monoclinic nickel diphosphide was studied in HSE06, without spin-orbit coupling, where its calculated band gap in the cell equals 1.08 eV. In experiments on it, the band gap is 0.5 eV (monoclinic, polycrystal, thermal gap, extrapolated to 0 K, resistivity versus temperature).